Relaxed structures from a DFT study of C on As's site next to S on As's site in GaAs (F-43m)

They can include metastable forms, forms that only their symmetry keeps from distorting, and reference structures, such as a clean host or a free molecule. Many lattices were held, and may come from another functional. Learned potentials proposed many of the starting structures, and made any amorphous part.

A supercell with the defect (30 As, 1 C, 32 Ga and 1 S atoms), relaxed in r2SCAN:
64
Lattice="0 0 -11.3358 11.3362 0 0 0 -11.3362 0" pbc="T T T"
Ga 2.834 -8.525 -11.334
Ga 8.53 -8.531 -11.333
Ga 8.525 -2.834 -11.334
As 1.396 -9.972 -9.982
As 1.421 -4.193 -9.985
As 4.192 -1.421 -9.985
As 9.972 -1.395 -9.982
As 7.083 -9.923 -9.921
As 4.233 -7.067 -9.937
As 9.923 -7.084 -9.921
As 7.067 -4.233 -9.937
Ga 2.818 -11.325 -8.52
Ga 0.003 -8.527 -8.527
Ga 5.668 -8.493 -8.507
Ga 8.494 -5.668 -8.508
Ga 2.821 -5.628 -8.526
Ga 5.629 -2.821 -8.527
Ga 11.325 -2.817 -8.519
Ga 8.527 -0.002 -8.527
As 4.244 -9.922 -7.081
As 9.921 -9.921 -7.083
As 1.418 -7.082 -7.086
As 7.085 -7.084 -7.082
As 4.237 -4.237 -7.085
As 9.922 -4.243 -7.081
As 1.406 -1.406 -7.083
As 7.082 -1.418 -7.086
Ga 8.503 -8.502 -5.663
Ga 5.661 -5.662 -5.681
Ga 2.823 -2.823 -5.657
Ga 11.327 -11.327 -5.641
Ga 2.822 -8.523 -5.636
Ga 0.014 -5.64 -5.634
Ga 8.522 -2.822 -5.635
Ga 5.641 -0.014 -5.634
As 1.44 -9.978 -4.186
As 7.086 -9.932 -4.242
As 4.262 -7.078 -4.238
As 9.932 -7.084 -4.242
As 7.076 -4.262 -4.238
As 1.41 -4.168 -4.175
As 4.168 -1.409 -4.175
As 9.979 -1.44 -4.187
Ga 2.826 -5.657 -2.851
Ga 5.656 -2.825 -2.85
Ga 0.012 -8.516 -2.834
Ga 5.638 -8.544 -2.829
Ga 8.543 -5.637 -2.829
Ga 8.517 -0.012 -2.834
Ga 0.215 -2.601 -2.6
Ga 2.601 -0.215 -2.6
As 4.184 -9.977 -1.432
As 9.976 -9.976 -1.401
As 1.432 -7.069 -1.399
As 7.092 -7.092 -1.439
S 4.227 -4.227 -1.426
As 9.977 -4.184 -1.432
C 1.405 -1.406 -1.427
As 7.069 -1.431 -1.399
Ga 2.529 -2.529 -0.158
Ga 0.213 -0.213 -0.22
Ga 5.645 -11.32 -0.004
Ga 5.666 -5.666 -0.019
Ga 11.32 -5.645 -0.004

A supercell with the defect (30 As, 1 C, 32 Ga and 1 S atoms), relaxed in HSE06:
64
Lattice="0 0 -11.3358 11.3362 0 0 0 -11.3362 0" pbc="T T T"
Ga 2.834 -8.526 -11.334
Ga 8.531 -8.532 -11.334
Ga 8.526 -2.834 -11.334
As 1.394 -9.973 -9.984
As 1.422 -4.192 -9.985
As 4.191 -1.423 -9.986
As 9.974 -1.393 -9.985
As 7.082 -9.922 -9.921
As 4.233 -7.067 -9.938
As 9.922 -7.083 -9.921
As 7.067 -4.233 -9.938
Ga 2.818 -11.325 -8.519
Ga 0.003 -8.528 -8.527
Ga 5.667 -8.495 -8.506
Ga 8.495 -5.667 -8.507
Ga 2.822 -5.629 -8.527
Ga 5.629 -2.822 -8.528
Ga 11.325 -2.817 -8.519
Ga 8.528 -0.003 -8.527
As 4.242 -9.922 -7.08
As 9.922 -9.922 -7.083
As 1.418 -7.081 -7.086
As 7.084 -7.084 -7.084
As 4.238 -4.238 -7.085
As 9.922 -4.242 -7.08
As 1.406 -1.406 -7.083
As 7.081 -1.418 -7.087
Ga 8.503 -8.503 -5.665
Ga 5.663 -5.663 -5.68
Ga 2.825 -2.824 -5.657
Ga 11.328 -11.328 -5.639
Ga 2.821 -8.523 -5.634
Ga 0.015 -5.639 -5.633
Ga 8.523 -2.821 -5.633
Ga 5.64 -0.015 -5.634
As 1.439 -9.978 -4.184
As 7.084 -9.931 -4.245
As 4.261 -7.077 -4.238
As 9.931 -7.083 -4.245
As 7.076 -4.261 -4.237
As 1.411 -4.166 -4.173
As 4.167 -1.41 -4.173
As 9.979 -1.44 -4.184
Ga 0.009 -8.514 -2.834
Ga 5.637 -8.545 -2.829
Ga 2.828 -5.655 -2.847
Ga 8.545 -5.637 -2.829
Ga 5.655 -2.828 -2.847
Ga 8.515 -0.01 -2.834
Ga 0.22 -2.598 -2.597
Ga 2.598 -0.219 -2.597
As 4.182 -9.978 -1.434
As 9.976 -9.976 -1.401
As 1.431 -7.068 -1.4
As 7.092 -7.092 -1.44
S 4.226 -4.226 -1.424
As 9.979 -4.182 -1.434
C 1.406 -1.406 -1.427
As 7.068 -1.431 -1.4
Ga 2.524 -2.525 -0.158
Ga 0.216 -0.216 -0.225
Ga 5.645 -11.32 -0.004
Ga 5.667 -5.667 -0.02
Ga 11.32 -5.645 -0.004

A supercell with the defect (30 As, 1 C, 32 Ga and 1 S atoms), relaxed in PBEsol:
64
Lattice="0 0 -11.3358 11.3362 0 0 0 -11.3362 0" pbc="T T T"
Ga 8.532 -8.531 -11.331
As 1.391 -9.976 -9.987
As 1.422 -4.19 -9.989
As 4.19 -1.422 -9.989
As 9.975 -1.392 -9.987
As 7.082 -9.923 -9.921
As 4.231 -7.068 -9.938
As 9.923 -7.082 -9.921
As 7.068 -4.231 -9.939
Ga 2.817 -11.325 -8.521
Ga 0.003 -8.528 -8.528
Ga 5.667 -8.495 -8.507
Ga 8.495 -5.667 -8.507
Ga 2.821 -5.628 -8.528
Ga 5.628 -2.82 -8.528
Ga 11.326 -2.816 -8.521
Ga 8.529 -0.002 -8.528
As 4.242 -9.922 -7.079
As 9.922 -9.922 -7.083
As 1.418 -7.082 -7.086
As 7.084 -7.085 -7.084
As 4.238 -4.238 -7.085
As 9.922 -4.242 -7.08
As 1.405 -1.405 -7.084
As 7.082 -1.418 -7.086
Ga 8.503 -8.502 -5.665
Ga 5.663 -5.662 -5.681
Ga 2.824 -2.824 -5.658
Ga 11.328 -11.328 -5.637
Ga 2.823 -8.52 -5.631
Ga 0.016 -5.639 -5.631
Ga 8.521 -2.822 -5.631
Ga 5.64 -0.015 -5.631
As 1.444 -9.98 -4.182
As 7.086 -9.932 -4.243
As 4.263 -7.074 -4.235
As 9.932 -7.085 -4.243
As 7.074 -4.262 -4.236
As 1.409 -4.163 -4.171
As 4.163 -1.409 -4.171
As 9.98 -1.443 -4.182
Ga 0.011 -8.515 -2.832
Ga 5.636 -8.546 -2.83
Ga 2.83 -5.65 -2.844
Ga 8.545 -5.636 -2.83
Ga 5.65 -2.83 -2.844
Ga 8.516 -0.011 -2.832
Ga 0.222 -2.596 -2.596
Ga 2.596 -0.221 -2.596
As 4.179 -9.981 -1.438
As 9.979 -9.979 -1.395
As 1.431 -7.068 -1.399
As 7.094 -7.094 -1.441
S 4.223 -4.223 -1.42
As 9.981 -4.179 -1.438
C 1.405 -1.405 -1.43
As 7.068 -1.431 -1.399
Ga 2.528 -2.528 -0.166
Ga 0.222 -0.222 -0.225
Ga 5.644 -11.319 -0.005
Ga 2.834 -8.527 0.001
Ga 5.664 -5.664 -0.023
Ga 11.319 -5.644 -0.005
Ga 8.527 -2.834 0

A supercell with the defect (30 As, 1 C, 32 Ga and 1 S atoms), relaxed in RPBE:
64
Lattice="0 0 -11.3358 11.3362 0 0 0 -11.3362 0" pbc="T T T"
Ga 8.531 -8.531 -11.333
As 1.389 -9.977 -9.986
As 1.429 -4.193 -9.99
As 4.193 -1.429 -9.99
As 9.976 -1.389 -9.987
As 7.082 -9.923 -9.919
As 4.231 -7.068 -9.939
As 9.923 -7.082 -9.92
As 7.067 -4.231 -9.939
Ga 2.82 -11.327 -8.523
Ga 0.004 -8.529 -8.527
Ga 5.665 -8.493 -8.507
Ga 8.493 -5.665 -8.508
Ga 2.82 -5.629 -8.527
Ga 5.63 -2.819 -8.527
Ga 11.327 -2.82 -8.523
Ga 8.529 -0.004 -8.527
As 4.241 -9.92 -7.079
As 9.922 -9.922 -7.082
As 1.418 -7.082 -7.086
As 7.085 -7.085 -7.084
As 4.238 -4.238 -7.085
As 9.92 -4.241 -7.08
As 1.405 -1.405 -7.085
As 7.082 -1.418 -7.085
Ga 8.502 -8.502 -5.664
Ga 5.662 -5.662 -5.683
Ga 2.823 -2.823 -5.659
Ga 11.328 -11.327 -5.637
Ga 2.821 -8.518 -5.629
Ga 0.014 -5.64 -5.634
Ga 8.518 -2.822 -5.629
Ga 5.64 -0.014 -5.634
As 1.446 -9.98 -4.181
As 7.087 -9.933 -4.242
As 4.263 -7.071 -4.234
As 9.932 -7.086 -4.243
As 7.071 -4.263 -4.233
As 1.4 -4.162 -4.175
As 4.162 -1.4 -4.176
As 9.98 -1.446 -4.182
Ga 0.01 -8.516 -2.83
Ga 5.637 -8.545 -2.829
Ga 2.823 -5.647 -2.846
Ga 8.545 -5.636 -2.829
Ga 5.647 -2.823 -2.847
Ga 8.517 -0.01 -2.83
Ga 0.22 -2.597 -2.597
Ga 2.597 -0.22 -2.597
As 4.179 -9.981 -1.44
As 9.982 -9.982 -1.389
As 1.431 -7.068 -1.398
As 7.093 -7.093 -1.441
S 4.215 -4.215 -1.414
As 9.981 -4.179 -1.441
C 1.411 -1.411 -1.429
As 7.068 -1.431 -1.398
Ga 2.542 -2.542 -0.172
Ga 0.225 -0.225 -0.223
Ga 5.645 -11.318 -0.004
Ga 2.834 -8.528 0.001
Ga 5.661 -5.661 -0.024
Ga 11.318 -5.644 -0.004
Ga 8.528 -2.834 0
